First-principles data

compound	symmetry	case	functional	remark	result
Ni$_2$PSn	Pnma	r2SCAN-relaxed structure, b < c < a	HSE06 + Boltzmann transport with a constant relaxation time	the same calculation in r2SCAN missed its lab check on Hall coefficients for a constant mean free path; so anisotropic that a polycrystal's value can lie far from the mean	low-field Hall coefficient R$_0$ for H ∥ a at T = 295 K 3.12 ×10⁻¹⁰ m³/C; ordinary low-field Hall coefficient R$_H$ for B ∥ b at 295 K (negative for electrons) -0.629 ×10⁻¹⁰ m³/C; normal Hall coefficient at 295 K in a weak magnetic field parallel to c (negative for n-type conduction) 1.53 ×10⁻¹⁰ m³/C; directionally averaged low-field Hall coefficient R$_0$ at T = 295 K 1.34 ×10⁻¹⁰ m³/C
bare, unpassivated (110) RuAl	-	F atom (bonded to C; one of 2 alike) of intact adsorbed CF2, adsorbed at a surface density of 1.00 × 10¹⁴ per cm²	r2SCAN ΔSCF on r2SCAN+rVV10 geometries	not checked against measurements; at best metastable, as a reacted form is lower	F 1s BE shift (after adding the work function of the surface without adsorbates, reference: F attached to C in CF$_2$ vapor) -5.48 eV; F 1s CLS in the initial-state approximation, relative to F bonded to C in gas-phase CF$_2$, after addition of the adsorbate-free slab's work function -1.58 eV; final-state contribution to the F 1s core-level shift relative to F bonded to C in gas-phase CF$_2$, with the work function of the adsorbate-free surface added -3.90 eV